When Cs2CaCoCl6 in Fm-3m, #225 is calculated with HSE06 hybrid DFT, the magnitude of the largest Co magnetic moment within atomic spheres is 2.71 μB.

When NaTiVF6 in C2/c, #15 is calculated with HSE06 hybrid DFT, the magnitude of the largest V magnetic moment within atomic spheres is 2.27 μB and the magnitude of the largest Ti magnetic moment within atomic spheres is 0.72 μB.

We ran HSE06 hybrid DFT on Na3Ni2CoO6 in C2/m, #12 and found that its magnitude of the largest Ni magnetic moment within atomic spheres is 1.04 μB and its magnitude of the largest O magnetic moment within atomic spheres is 0.14 μB.

We ran HSE06 hybrid DFT on Ca2Ni2O5 in Pbam, #55 and found that its magnitude of the largest Ni magnetic moment within atomic spheres is 0.97 μB.

We ran HSE06 hybrid DFT on Ca2Sb in P4/nmm, #129 and found that its magnitude of the largest Ca magnetic moment within atomic spheres is 0.23 μB.

We ran HSE06 hybrid DFT on InTiSnCl6 in C2, #5 and found that its magnitude of the largest Ti magnetic moment within atomic spheres is 0.82 μB.

We ran HSE06 hybrid DFT on Ca2BiIrO6 in R-3, #148 and found that its magnitude of the largest Ir magnetic moment within atomic spheres is 0.91 μB.

We ran HSE06 hybrid DFT on Cs3BaTc2O8 in P-3m1, #164 and found that its magnitude of the largest Tc magnetic moment within atomic spheres is 0.65 μB.

When MgNiGe2O6 in C2/c, #15 is calculated with HSE06 hybrid DFT, the magnitude of the largest Ni magnetic moment within atomic spheres is 1.72 μB.

We ran HSE06 hybrid DFT on MgZn2Rh3O8 in R-3m and found that its magnitude of the largest Rh magnetic moment within atomic spheres is 0.19 μB.

When Tl2AgPdF6 in I4/m, #87 is calculated with HSE06 hybrid DFT, the magnitude of the largest Pd magnetic moment within atomic spheres is 0.72 μB.

When rruffite (Ca2Cu(AsO4)2·2H2O) is calculated with HSE06 hybrid DFT, the magnitude of the largest Cu magnetic moment within atomic spheres is 0.78 μB.